[r2SCAN+U] Cu1 Mg1 Mn4 O8 in P1, #1: formation energy per atom = -1.97 eV per atom
[DFT (r2SCAN)] In1 Mg3 Rh3 in R-3m, #166: formation energy per atom = -0.52 eV per atom
[DFT (r2SCAN)] La2 Li1 O6 Pd1 in P21/c, #14: formation energy per atom = -2.38 eV per atom
[DFT (r2SCAN)] Au1 In4 Ir1 in P4/mmm, #123: formation energy per atom = -0.32 eV per atom
[r2SCAN+rVV10] ordered Tl3Te1.5S0.5 in C2/m, #12: formation energy per atom = -0.30 eV per atom
[DFT (r2SCAN)] Zr2ZnSi2 in C2/m: formation energy per atom = -0.74 eV per atom
[r2SCAN+U] Mn1 O6 Sr2 Ti1 in Pm-3m, #221: formation energy per atom = -2.99 eV per atom
[DFT (r2SCAN)] ordered V2In0.5Al0.5N in P-6m2, #187: formation energy per atom = -0.79 eV per atom